Calculated properties

InF3 (indium(III) fluoride) [Pm-3m], -2% biaxial strain in the (110) plane by DFT-PBE => average electron effective mass 0.41 m_0
HfTiSn2O8 [P3m1], +0.5% uniaxial strain along [0001] by DFT-PBEsol (remark: doubtful) => average electron effective mass 5.48 m_0
SD-Li2NO2P, +2% biaxial strain in the (010) plane by revPBE+D3(BJ) => average electron effective mass 0.56 m_0
ScInSi2O7 [C2/c] by DFT-PBEsol => average electron effective mass 0.46 m_0